First-principles data

hybrid DFT (HSE06) run on L12 ScRh3 (remark: not checked against measurements) finished: ballistic conductance per unit area across the (001) plane = 0.965 ×10¹⁵ S/m², ballistic conductance per unit area across the (110) plane = 0.949 ×10¹⁵ S/m², ballistic conductance per unit area across the (111) plane = 0.959 ×10¹⁵ S/m², direction-averaged specific Sharvin conductance = 0.958 ×10¹⁵ S/m²